Computed values

According to r2SCAN, an O vacancy with 2 Al in place of Hf and Zr beside it near the interface of orthorhombic Hf0.5Zr0.5O2(100) on amorphous SiO2 (depth into orthorhombic Hf0.5Zr0.5O2 from interface 1: 0.3 Å) (remark: one site in one model; a metastable level in HSE06; involves a charge at which the stack's own anions bond to each other; the same calculation in HSE06 missed its lab check) has an ε(+2/+1) above the valence band of orthorhombic-phase Hf0.5Zr0.5O2 of 1.00 eV.